Simulation summary

| Compound | Case | Functional | Remark | Result |
|---|---|---|---|---|
| Ru(0001) surface with a 1/4 ML p(2×2) oxygen adlayer in hcp hollow sites | surface Ru atom (bonded to O and 9 Ru, and to Ga of the adsorbate; 1.1 Å below the adsorbate-free surface's top heavy atom; one of 3 alike) beside reacted GaEt3 (split into C4H10Ga (on Ru) and C2H5 (on Ru)), surface coverage 0.99 nm⁻² | PBEsol ΔSCF on r2SCAN+rVV10 geometries | its lab check passed, but had no case like this; other products may be lower | binding energy Eb of the ruthenium 3d5/2 level with respect to the Fermi energy after calibration to one experimental line 280.05 eV; ΔEB(Ru 3d5/2) relative to the substrate line 0.05 eV |
| bare RuAl(110) | surface Ru atom (bonded to 6 Al and 4 Ru, and to N of the adsorbate; 0.1 Å above the adsorbate-free surface's top heavy atom) beside intact adsorbed aniline, coverage 1.00 per nm² | PBEsol ΔSCF on r2SCAN+rVV10 geometries | its lab check passed, but had no case like this; its calibration, in a metal, may not carry over | binding energy Eb of the ruthenium 3d5/2 level with respect to the Fermi energy after calibration to one experimental line 278.81 eV |